| Formula | Space group | Case | Functional | Remark | Result |
|---|---|---|---|---|---|
| 2×1-reconstructed Ge(001), otherwise H-terminated | - | reaction SiH2Cl2(g) → SiHCl2* + H* (dissociative adsorption; SiHCl2 goes to the Sn atom and H to the Ge atom) at the two atoms of one dimer (bare Ge and bare Sn), A = 2.56 nm² per surface cell | r2SCAN+rVV10 | this method missed its lab check on barriers; one fragment hasn't reached its own site; the product isn't quite the equation's; the saddle may be that of another motion | reverse barrier height with respect to an intermediate 0.83 eV |
| the reaction O2* → 2 O* on Ir(111) precovered with 2.5 Me-amd per nm² | - | 1.61 nm² cell, Me-amd: N,N'-dimethylacetamidinate | harmonic transition-state theory on r2SCAN+rVV10//rev-vdW-DF2 | the same calculation in rev-vdW-DF2 missed its lab check on clean surfaces' barriers; any barrier to entering the layer is left out | log10(reaction probability per collision from the gas) at 300 °C, site blocking by the layer ignored 0.0 |
| an O dangling bond (backed by two Hf) with F in place of the O near the interface of amorphous HfO2 on monolayer WS2 | - | 1.2 Å into the amorphous HfO2 from interface 1 | HISS | one site in one model; shallow levels aren't counted | lowest-energy charge state throughout the monolayer WS2 gap 0.00 e |
| single Pd adatom at an A step (with a square microfacet) of Os(0001) | - | - | RPBE | - | relative energy of the lower-edge step site (terrace = 0) -0.931 eV |
| hafnon (HfO4Si) | - | Sb substituting for Hf, charge 0, spin 1/2, about D2d symmetry, nucleus: Si with 4 O at 1.62 to 1.63 Å, 3.63 Å from the atom with the most spin, mean of 4 alike | r2SCAN on HSE06 geometries | this charge is never the stable one | net spin within the atom's Voronoi cell 0.005 electrons |
| HfF4(100) with one added HfF4 unit | - | reaction Hf(HCOO)4* → Hf(HCOO)4(g) at the added Hf atom (originally bonded to 6 F), 1.52 nm² cell | HSE06-D3(BJ)//r2SCAN+rVV10 | not checked against measurements | energy cost of releasing the etch product from the surface into the gas phase 3.32 eV |
| interstitial H in amorphous Al-Sn-Zn oxide (Al:Sn:Zn = 1:2:4) | - | - | HSE06 (relaxed in HSE06) | a learned potential made the glass; not checked against measurements; in r2SCAN it would probably ionise first at some sites | standard deviation over sites of the lowest single-hop migration barrier for H moving between metal atoms, charge state -1 0.42 eV |
| 4H-CSi | P63mc | complex formed by Mg substituting for Si and N substituting for C, 4H polytype, charge -1, on the Si site with 4 C at 1.88 to 1.89 Å and the C site with 4 Si at 1.88 to 1.90 Å, atom: N with 3 Si at 1.82 Å and 1 Mg at 2.09 Å, part of the defect | r2SCAN ΔSCF | such values missed their lab check | ΔEB(N 1s) relative to N_C (q = +1) -1.65 eV; initial-state contribution to the N 1s core-level shift relative to substitutional N on the C site in charge state +1 -1.89 eV; final-state contribution to the N 1s core-level shift relative to N on the C site in charge state +1 0.24 eV |
| rhombohedral AlLaO3 | - | complex formed by Si substituting for Al and an O monovacancy, most stable geometry for each charge state | HSE06 | rough, as the host's stress is far from linear; the pair may not be bound; not checked against measurements | shift per unit pressure of the (+3/+2) defect level measured from the valence band edge, ET − EV -13 meV/GPa; rate of change with pressure of EC − ET for the (+3/+2) level 4 meV/GPa |
| V_Si near the SiO2/4H-SiC(1-100) interface | - | 0.2 Å into the 4H-SiC from interface 2, at a site bonded to 3 C + 1 O, Fermi level at the VBM of 4H-SiC, against Si | r2SCAN | one site in one model; not checked against measurements | formation energy for a defect charge of -2 11.37 eV; formation energy for a defect charge of -3 14.15 eV; formation energy for a defect charge of -4 17.45 eV |
| Ni(CO) adsorbed on Ni-terminated δ-Ni2Si(100) (axes b < a < c) precovered with 5.7 CO per nm² | - | in-plane cell area 1.05 nm² | r2SCAN+rVV10//rev-vdW-DF2 | the same calculation in rev-vdW-DF2 missed its lab check on clean surfaces | ΔEf [Ni(s), CH4(g), H2O(g), H2(g) reference] 1.26 eV; coverage-induced change in adsorption energy from the clean surface (positive if weaker) 0.06 eV |
| NbP | I41md | isolated 0.66 nm thick (112) slab, 6-atomic-layer slab with inequivalent surfaces, ordered F overlayer adsorbed on the Nb-terminated top at a coverage of 3.4 atoms nm⁻², current in the [1-10] direction at 300 K | PBEsol on rescaled r2SCAN geometries | not checked against measurements; functionals differ widely on its moments | ballistic conductance per width G/W at -0.2 eV relative to the Fermi level 1.54 G₀/nm; ballistic conductance per width G/W at -0.1 eV relative to the Fermi level 2.14 G₀/nm; ballistic conductance per width G/W at +0.1 eV relative to the Fermi level 3.88 G₀/nm; ballistic conductance per width G/W at +0.2 eV relative to the Fermi level 3.41 G₀/nm |
| an O vacancy with added SH near the interface of amorphous Al2O3 on amorphous InGaZnO4 | - | 0.2 Å into the amorphous InGaZnO4 from interface 1 | TASK | one site in one model; shallow levels aren't counted; the passivant doesn't stay bonded at the defect; a more oxidized form may be more stable | equilibrium trap charge state with EF at Ev of a-InGaZnO4 5 e |
| amorphous InGaZnO4 with 6.9 OH per nm² | - | B atom (in BClHO; bonded to O and Cl, and to O of the surface) of the adsorbed product of the step O-BCl2* + H2O → O-BCl(OH)* + HCl (earlier: BCl3 binds at O-H and loses Cl as HCl), coverage 0.86 per nm² | r2SCAN+rVV10 | one small patch, and a learned potential made the glass; the surface is metastable, as it has a lower form; the product may have lower forms | bonded B–O distance 1.36 Å; bonded B–Cl distance 1.83 Å; B–O bond length to the surface 1.33 Å; vertical distance above the highest heavy atom of the adsorbate-free surface 0.2 Å |
| aqueous cleavage of the Sn-O bond of Sn(CH3)(OH)2-OSn(OH)2CH3 (a cluster model of a tin-oxo resist) by HF with H3O⁺ | - | microsolvated by 3 additional H2O, c(preassociated etchant) = 1 mol/L, entering ligand first adds to the metal center | LC-ωPBE-D3(BJ)/SMD//B3LYP-D4 | this method missed its lab check; the metal has fewer neighbors than in many solids, so may react far more easily than its film; the metal may hold too few waters; ωB97M-V's barriers on metals are below measured ones; forms with a further bridge, which can be much lower, were left out | maximum Gibbs energy rise from the reactants or any minimum to a later transition state at 25 °C 36.5 kJ mol⁻¹; log10(k_Eyring/s⁻¹) per bond at 25 °C with 1 mol/L pre-associated etchant 6.4 |
| clean Mo(110) | - | reacted SiH2(NHtBu)2 (split into C8H21N2Si (on Mo) and H (on Mo)), adsorbed at an areal density of 0.65/nm² | r2SCAN on r2SCAN+rVV10 geometries | other products may be lower | adsorbate-modified work function 3.47 eV |
| unsupported (010) nanosheet comprising 7 cationic layers of orthorhombic Pca21-Hf0.5Zr0.5O2 | - | polar axis along c, alternating Hf and Zr planes, clean surfaces | r2SCAN+rVV10 | this method missed its lab check | percent change in the distance between cation planes 1 and 2 with respect to the bulk (counting from the side with the higher vacuum level) -1.7 %; percent change in the distance between cation planes 3 and 4 with respect to the bulk (counting from the side with the higher vacuum level) -0.3 %; percent change in the distance between cation planes 5 and 6 with respect to the bulk (counting from the side with the higher vacuum level) 0.2 % |
| hexagonal La2O3 | P-3m1 | Zn substituting for La, charge -2, spin 1/2, about Cs symmetry, nucleus: La with 7 O at 2.34 to 2.76 Å, 6.16 Å from the atom with the most spin | PBEsol on HSE06 geometries | this charge is never the stable one | net spin within the atom's Voronoi cell 0.004 electrons |
| polar orthorhombic (Pca21) Hf0.5Zr0.5O2 with Ca on 6.25% of the cation sites and compensating vacancies on 3.12% of the O sites | - | (001) thin film, in-plane biaxial strain +2%, one Hf15Zr15Ca2O62 quasirandom supercell, homogeneous ferroelectric switching along the Pbcm path in which O²⁻ penetrates the cation planes | r2SCAN+rVV10 | not checked against measurements | polarization reversal barrier 144.7 meV per formula unit; energy of the polarization-reversed state with respect to the starting state, for a fixed dopant arrangement 1.4 meV per formula unit; half of the polarisation reversal 2P_s along the c-axis 66.1 μC/cm² |
| gaseous SbH(NEtMe)2 | - | name: bis(ethylmethylamido)hydridoantimony | ωB97M-V without VV10//ωB97X-D3(BJ) | - | μ_tot 0.84 D |
| alpha-Al2O3 | R-3c | complex formed by C substituting for O and Ga substituting for Al, charge 0, spin 1, about C1 symmetry, nucleus: Al with 5 O at 1.85 to 1.99 Å and 1 C at 1.94 Å, 1.94 Å from the atom with the most spin | HSE06 | the isotropic part lacks core polarization | isotropic component of the aluminum-27 hyperfine interaction 8.95 MHz; ²⁷Al anisotropic hyperfine constant b (A∥ = a + 2b) 4.18 MHz |
| zinc-blende GaAs | F-43m | Sn on Ga's site next to a vacancy of As, charge +1, spin 1/2, about Cs symmetry, nucleus: Ga with 4 As at 2.45 to 2.46 Å, 4.13 Å from the atom with the most spin, mean of 2 alike | r2SCAN on HSE06 geometries | this charge is never the stable one; the isotropic part lacks core polarization; in a test radical the isotropic part was over 25% off the all-electron value | Fermi contact term for ⁶⁹Ga 118 MHz; ⁶⁹Ga anisotropic hyperfine parameter b (A∥ = a + 2b) 6.18 MHz |
| amorphous oxide with a metal composition of In:Ga:Zn = 1:2:1 | - | In atom (bonded to 6 O; 3.86 Å from the defect) at an O vacancy (charge +2; the missing O was bonded to 1 In and 2 Ga; nearest metals In at 2.4 Å, Ga at 2.4 Å, Zn at 2.7 Å, Zn at 2.8 Å and Zn at 3.0 Å) | HSE06 on r2SCAN geometries | such values missed their lab check, which had only other elements; a learned potential made the glass | indium-115 quadrupolar coupling C_Q 152 MHz |
| amorphous In-Ga-Zn oxide (In:Ga:Zn = 2:1:2) | - | O atom (bonded to 3 In and 1 Zn at 1.96 to 2.50 Å), defect-free, quenched sample 7 | r2SCAN | such values missed their lab check; a learned potential made the glass; the sign means little, as η is near 1 | electric quadrupole coupling constant C_Q of the O-17 nucleus -1.20 MHz; asymmetry parameter η of the electric field gradient tensor 0.93 |
| CF2 on the P-dimer-terminated InP(100)-(2×2) surface with one H on each dimer | - | molecular adsorption, coverage 0.72 nm⁻² | HSE06-D3//r2SCAN+rVV10 | not checked against measurements; at best metastable, as a reacted form is lower in r2SCAN+rVV10; a bond of the surface opens | E_slab+ads − E_slab − E_ads,free -1.47 eV |
| Ni at the coincidence interface of Mo(110) with Ru(0001) | - | one solute atom per 1.05 nm², matched at 15:16 surface cells, rotated by 24.7°, Ru strained by 3% and 0.9% | r2SCAN | this method missed its lab check; an idealized interface, with no sites tried inside the Ru | Rice-Wang ΔW_sep per solute, solute retained on the cleaved Ru surface (< 0 embrittling) 0.51 eV; ΔW_sep per unit area, solute staying with the Ru slab on separation 0.08 J/m^2 |
| monoclinic HfO2 | P21/c | complex formed by Sc substituting for Hf and interstitial Cu, charge +1, spin 1/2, about C1 symmetry, nucleus: Sc with 7 O at 2.05 to 2.33 Å and 1 Cu at 2.51 Å, part of the defect, 2.51 Å from the atom with the most spin | PBEsol on HSE06 geometries | transition-metal guests' couplings missed their lab check | isotropic ⁴⁵Sc hyperfine coupling constant A_iso -4.36 MHz; axial anisotropic part b of the scandium-45 hyperfine tensor (A∥ = a + 2b) 0.32 MHz |
| Cl interstitial in amorphous In-Zn-O (In:Zn = 2:1) | - | where the charge -1 state is a chloride ion with Cl bound to one Zn at 2.23 Å and one In at 2.79 Å, Fermi energy at the conduction band edge, relative to half a Cl2 molecule | r2SCAN | a learned potential made the glass; not checked against measurements; one site in one model | energy of formation for charge state -1 -0.52 eV |
| a-GaZnO (Ga:Zn = 1:2) | - | O atom (of a hydroxyl; neighbours Ga at 1.97 Å (which has 4 O), Zn at 1.98 Å (4 O); H at 0.979 Å; 0.98 Å from the defect) at interstitial H (charge +1; as a hydroxyl; nearest metals Zn at 2.3 Å, Ga at 2.4 Å, Ga at 2.8 Å, Zn at 3.0 Å and Zn at 3.1 Å), broadening width 1 eV, energies corrected to reproduce the experimental peak in ZnO | LAK with a full core hole on r2SCAN geometries | not checked against measurements; a learned potential made the glass; includes a lasting rearrangement of the glass | O K-edge XAS cross section at the maximum of the sole peak 1.81 Mb |
| orthorhombic Bi2O9SrTa2 | Cmc21 | interstitial Ar | HSE06 | the guest may have taken a host atom's site | nearest-neighbour distance dNN of Ar (neighbour: O), charge +2 2.72 Å |
| Re 4-mer on monolayer hexagonal BN | - | lowest in energy among the flat-lying isomers | r2SCAN+rVV10 | the flat form isn't level | shortest Re-Re distance in the cluster 2.25 Å; shortest interatomic distance to N in the surface 2.42 Å; total Bader charge of the cluster 0.18 e; sum of the Hirshfeld spin moments of the cluster atoms 0.0 μB; cluster adhesion energy referenced to the unrelaxed gas-phase cluster in its supported shape (positive means bound) 1.39 eV |
| SrO termination of the clean tetragonal SrTiO3(001) surface | - | etch step CF4(g) → CF3 (on 1 O and 1 Sr) + F (on 4 Sr and 1 Ti), with the surface's Ti-O, Sr-O and Sr-O parted (CF4 breaking its C-F bond), surface area of 1.21 nm² per cell | rev-vdW-DF2//r2SCAN+rVV10 | not checked against measurements | reactant adsorption energy before reaction (negative means binding) -0.21 eV; energy of the product relative to the separated reactants -3.17 eV |